{"formula": "monoclinic ordered In0.125Al0.875N", "sg": "Cm", "case": "Ta dopant on an In site, chemically ordered alloy", "xc": "HSE06 hybrid DFT", "nearest-neighbour Ta–N distance, charge state +1 [angstrom]": 1.96, "Ta displacement from the ideal lattice site, charge state +1 [angstrom]": 0.10, "nearest-neighbour Ta–N distance, charge state 0 [angstrom]": 1.94, "Ta displacement from the ideal lattice site, charge state 0 [angstrom]": 0.21}